1. wurtzite ZnO [P6₃mc], tin substitutional on zinc, charge +1, spin 1/2, about C3v symmetry, nucleus: Zn with 4 O at 1.94 to 2.05 Å, 3.29 Å from the atom with the most spin, mean of 3 alike: r2SCAN on HSE06 geometries (remark: probably depends on the cell's size; the isotropic part lacks core polarization) ⁶⁷Zn isotropic hyperfine interaction A_iso 15.4 MHz, Zn-67 anisotropic HFCC A_dip (A∥ = A_iso + 2A_dip) 0.23 MHz
2. InGaZnO₄ [P2/m], complex formed by interstitial hydrogen and a gallium vacancy, Ga and Zn ordered in rows, charge -1, spin 1/2, about C1 symmetry, nucleus: Zn with 4 O at 1.91 to 2.00 Å, 2.3 Å from the atom with the most spin: hybrid DFT (HSE06) (remark: this charge is never the stable one; the isotropic part lacks core polarization) ⁶⁷Zn isotropic hyperfine interaction A_iso -29.6 MHz, Zn-67 anisotropic HFCC A_dip (A∥ = A_iso + 2A_dip) 3.60 MHz
3. diamond cubic Si [Fd-3m], N on Si's site next to Zn on Si's site, charge 0, spin 1/2, about Cs symmetry, nucleus: Zn with 3 Si at 2.39 to 2.48 Å and 1 N at 2.40 Å, part of the defect, 2.48 Å from the atom with the most spin: hybrid DFT (HSE06) (remark: the isotropic part lacks core polarization) ⁶⁷Zn isotropic hyperfine interaction A_iso -26.1 MHz, Zn-67 anisotropic HFCC A_dip (A∥ = A_iso + 2A_dip) 9.92 MHz